At the r²SCAN-D4//ωB97X-D3(BJ) level, the gas-phase dissociative ionization e⁻ + HNEtMe → NHEt + CH3⁺ + 2 e⁻ (parent molecule: ethylmethylamine) shows a thermochemical threshold energy at 0 K of 13.21 eV.
At the PBE0-D3(BJ)//ωB97X-D3(BJ) level, the gas-phase dissociative electron attachment e⁻ + InMe2(nPr) → InMe2 + nPr⁻ (remark: not checked against measurements) shows a thermochemical threshold energy at 0 K of 2.58 eV.
At the B2GP-PLYP-D3(BJ)//ωB97X-D3(BJ) level, the gas-phase dissociative electron attachment e⁻ + PF2Cl → PF2 + Cl⁻ (remark: not checked against measurements) shows a thermochemical threshold energy at 0 K of 0.07 eV.
According to B2GP-PLYP-D3(BJ)//ωB97X-D3(BJ), the gas-phase dissociative ionization e⁻ + Mo(NtBu)2(NMe2) → Mo(NtBu)2⁺ + NMe2 + 2 e⁻ (remark: not checked against measurements; spin-contaminated) has a thermochemical threshold energy at 0 K of 10.29 eV.
At the CCSD(T)//ωB97X-D3(BJ) level, WF3Cl2⁺ formation from gas-phase WF3Cl3 (e⁻ + WF3Cl3 → WF3Cl2⁺ + Cl + 2e⁻) (remark: not checked against measurements; some of this molecule's thresholds have a large triples correction) shows a thermochemical threshold energy at 0 K of 11.38 eV.
At the B2GP-PLYP-D3(BJ)//ωB97X-D3(BJ) level, the gas-phase dissociative ionization e⁻ + InMe(OSiMe3) → In(OSiMe3) + CH3⁺ + 2 e⁻ (remark: not checked against measurements) shows a thermochemical threshold energy at 0 K of 10.23 eV.
At the CCSD(T)//ωB97X-D3(BJ) level, dissociative ionization of gaseous PO2(OH) by electron impact to give PO2 + OH⁺ + 2 e⁻ (remark: not checked against measurements) shows a thermochemical threshold energy at 0 K of 17.46 eV.
According to ωB97M-V//ωB97X-D3(BJ), the gas-phase dissociative electron attachment e⁻ + BCl(OEt) → B(OEt)⁻ (as loosely held pieces) + Cl (remark: not checked against measurements) has a thermochemical threshold energy at 0 K of 2.25 eV.
According to r²SCAN-D4//ωB97X-D3(BJ), dissociative ionization of gaseous SnCl3(OH) by electron impact to give SnCl3 + OH⁺ + 2 e⁻ (remark: not checked against measurements) has a thermochemical threshold energy at 0 K of 16.43 eV.
At the B2GP-PLYP-D3(BJ)//ωB97X-D3(BJ) level, the gas-phase dissociative electron attachment e⁻ + GaH2(SiMe3) → GaH(SiMe3) + H⁻ (remark: not checked against measurements) shows a thermochemical threshold energy at 0 K of 2.71 eV.
At the CCSD(T)//ωB97X-D3(BJ) level, dissociative ionization of gaseous Al(CF3)Cl2 by electron impact to give AlCl2 + CF3⁺ + 2 e⁻ (remark: not checked against measurements) shows a thermochemical threshold energy at 0 K of 12.34 eV.
At the CCSD(T)//ωB97X-D3(BJ) level, the reaction MoO2Cl(NH2)(g) + e⁻ → MoOCl(NH2)(g) + O⁻(g) (remark: not checked against measurements; some of this molecule's thresholds have a large triples correction; a ground state's spin is unsure) shows a thermochemical threshold energy at 0 K of 5.17 eV.
At the CCSD(T)//ωB97X-D3(BJ) level, the process e⁻ + Si2H5(NiPr2) → NiPr2 + Si2H5⁻ (dissociative attachment, gas phase) (parent molecule: (diisopropylamino)disilane) (remark: not checked against measurements) shows a thermochemical threshold energy at 0 K of 1.84 eV.
According to B2GP-PLYP-D3(BJ)//ωB97X-D3(BJ), Si(NH3)⁺ formation from gas-phase SiCl(NH3) (e⁻ + SiCl(NH3) → Si(NH3)⁺ + Cl + 2e⁻) (remark: not checked against measurements) has a thermochemical threshold energy at 0 K of 10.61 eV.
According to B2GP-PLYP-D3(BJ)//ωB97X-D3(BJ), the gas-phase dissociative electron attachment e⁻ + GeCl3(NEtMe) → GeCl2(NEtMe) + Cl⁻ (remark: not checked against measurements) has a thermochemical threshold energy at 0 K of 0.25 eV.
At the CCSD(T)//ωB97X-D3(BJ) level, dissociative ionization of gaseous BF2(NH3) by electron impact to give BF2 + NH3⁺ + 2 e⁻ (remark: not checked against measurements) shows a thermochemical threshold energy at 0 K of 10.87 eV.